HSE predicts that VTi<sub>3</sub>C<sub>2</sub>P<sub>2</sub> (space group P-6m2) (ordered P-6m2 structure with 20% unlike-atom pairs) (remark: doubtful: it includes the strain energy of another functional's geometry) has an energy relative to the P3m1 order of -0.464 meV/atom.

LAK predicts that NbScSr<sub>2</sub>O<sub>6</sub> (space group Fm-3m) has a volume of 13.8 Å³/atom.